Formula & System & Method & Remark & Wave number (harmonic) [1/cm] \\
\hline
otherwise H-passivated Si(001)-(2×1) surface & band of the B-Cl stretch of Cl bonded to B (mixed with the Si-B stretch of B bonded to two Cl and Si; one mode per cell) at the reacting site after the step BCl3(g) → BCl2* + Cl* (at the two atoms of one dimer (bare Si and bare Si)), supercell cross-section 2.4 nm² & r2SCAN+rVV10 & the product may have lower forms & 857 \\